DFT results

DFT (r2SCAN) run on gallium(III) antimonide (space group F-43m), tensile loading in the [211] direction, uniaxial stress state finished: shortest interatomic distance d(Ga–Sb) at the highest stress for pairs that were neighbours before straining = 2.65 angstrom, maximum Ga–Sb bond length at peak stress (bonds as defined in the unstrained crystal) = 3.04 angstrom